Simulation summary

| Formula | Space group | System | Method | Remark | Result |
|---|---|---|---|---|---|
| Ba2 Hf3 O9 Sr1 | No. 164 | - | SevenNet-l3i5 (machine-learned potential) | - | shear modulus (Hill average) 97.06 GPa; Young's modulus (Hill average) 242.2 GPa; elastic constant C11 285.8 GPa; elastic constant C12 92.19 GPa; elastic constant C13 102.2 GPa; elastic constant C33 274.0 GPa |
| Ti4Ge3C | P-43m | - | PET-MAD-S 1.6 (machine-learned potential) | - | lowest optical phonon at the zone centre (negative if imaginary) -73.11 cm⁻¹ |
| ordered InSe₀.₅S₀.₅ | No. 160 | +1.5% uniaxial strain along [0001], other dimensions held | PBE+D3(BJ) | without LO-TO splitting | top optical phonon 261 cm⁻¹ |
| SnSi3O8 | Fmm2 | at 4 GPa | DFT (PBE) | - | mean electron mass 0.94 electron masses |